DFT results

| formula | system | theory | mean bond length d_Mg–C from the defect Mg to its 3 nearest C atoms (96-atom host supercell, 1×1×1 k-mesh) [Å] |
|---|---|---|---|
| 4H-CSi | Mg atom occupying a Si lattice site (Mg(Si)), 4H stacking, defect charge -1, approximate C3v local symmetry | PBEsol at r2SCAN's lattice | 2.081 |